| Crystal | Method | Remark | Result |
|---|---|---|---|
| amorphous Hf39Ta27Nb23Zr11 oxide | r²SCAN with HSE06's shift | a learned potential made the glass | calculated Tauc bandgap E_g 4.55 eV; index of refraction at 633 nm 2.118 |
| melt-quenched amorphous HfO2–Al2O3–La2O3–Ta2O5 (66.7 mol% HfO2, 16.7 mol% Al2O3, 13.3 mol% La2O3, 3.3 mol% Ta2O5) | r²SCAN with HSE06's shift | a learned potential made the glass | calculated Tauc bandgap E_g 5.40 eV; index of refraction at 633 nm 2.009 |
| melt-quenched amorphous Si13As31Se56 (at.%) | r²SCAN with HSE06's shift | a learned potential made the glass; this method failed a lab check: Tauc gap, between like materials | calculated Tauc bandgap E_g 1.85 eV |
| melt-quenched amorphous Ge19Te17S64 (at.%) | r²SCAN with HSE06's shift | a learned potential made the glass; this method failed a lab check: Tauc gap, between like materials | calculated Tauc bandgap E_g 1.48 eV |
| melt-quenched amorphous Si0.87Sr0.07B0.06O1.31N0.39 | r²SCAN with HSE06's shift | a learned potential made the glass | calculated Tauc bandgap E_g 5.50 eV; index of refraction at 633 nm 1.623 |
| melt-quenched amorphous ZrO2–La2O3–HfO2 (72.9 mol% ZrO2, 10.5 mol% La2O3, 16.6 mol% HfO2) | r²SCAN with HSE06's shift | a learned potential made the glass | calculated Tauc bandgap E_g 5.22 eV; index of refraction at 633 nm 2.123 |
| melt-quenched amorphous Al2O3–B2O3–Na2O–SrO (50.5 mol% Al2O3, 26.7 mol% B2O3, 13.3 mol% Na2O, 9.5 mol% SrO) | r²SCAN with HSE06's shift | a learned potential made the glass | calculated Tauc bandgap E_g 5.81 eV; index of refraction at 633 nm 1.562 |
| amorphous Al89Hf6Zr5 oxide | r²SCAN with HSE06's shift | a learned potential made the glass | calculated Tauc bandgap E_g 5.81 eV; index of refraction at 633 nm 1.738 |
| amorphous Hf56La24Sr20 oxide | r²SCAN with HSE06's shift | a learned potential made the glass | calculated Tauc bandgap E_g 5.38 eV; index of refraction at 633 nm 1.993 |
| melt-quenched amorphous Ge18As8Sb12Se62 (at.%) | r²SCAN with HSE06's shift | a learned potential made the glass; this method failed a lab check: Tauc gap, between like materials | calculated Tauc bandgap E_g 1.68 eV |
| melt-quenched amorphous HfO2–La2O3–TiO2 (61.2 mol% HfO2, 25 mol% La2O3, 13.7 mol% TiO2) | r²SCAN with HSE06's shift | a learned potential made the glass | calculated Tauc bandgap E_g 4.74 eV; index of refraction at 633 nm 2.088 |
| melt-quenched amorphous HfO2–SrO–TiO2 (60 mol% HfO2, 33 mol% SrO, 7 mol% TiO2) | r²SCAN with HSE06's shift | a learned potential made the glass | calculated Tauc bandgap E_g 4.90 eV; index of refraction at 633 nm 1.967 |
| melt-quenched amorphous La2O3–TiO2 (41.8 mol% La2O3, 58.2 mol% TiO2) | r²SCAN with HSE06's shift | a learned potential made the glass | calculated Tauc bandgap E_g 4.56 eV; index of refraction at 633 nm 2.146 |
| melt-quenched amorphous Hf0.82Al0.1Mg0.08O1.48N0.26 | r²SCAN with HSE06's shift | a learned potential made the glass | calculated Tauc bandgap E_g 4.31 eV; index of refraction at 633 nm 2.161 |
| amorphous Ta32Hf28Lu28Y12 oxide | r²SCAN with HSE06's shift | a learned potential made the glass | calculated Tauc bandgap E_g 5.00 eV; index of refraction at 633 nm 2.052 |
| amorphous La51Ti27Zr22 oxide | r²SCAN with HSE06's shift | a learned potential made the glass | calculated Tauc bandgap E_g 4.66 eV; index of refraction at 633 nm 2.138 |